initially bare Ru(10-10), then modified (added O: 13.1 per nm²), recoil ejection of RuO from the surface, kick along the outward normal to the group RuO as a whole with ligands that it shared with its neighbours, which has 8 Ru-Ru, 2 Ru-O and 2 O-Ru bonds to the surface and whose Ru lies 1.59 Å below the highest atom, 0.92 nm² cell at 0 K, one trajectory after a recoil of 10.74 eV by r2SCAN molecular dynamics → force pulling the RuO back (at 13.91 fs) 4.77 eV/Å, force pulling the RuO back (at 27.79 fs) 1.93 eV/Å, force pulling the RuO back (at 42.79 fs) 2.73 eV/Å, force pulling the RuO back (at 59.58 fs) 4.08 eV/Å, force pulling the RuO back (at 80.44 fs) 3.06 eV/Å, force pulling the RuO back (at 107.44 fs) 2.10 eV/Å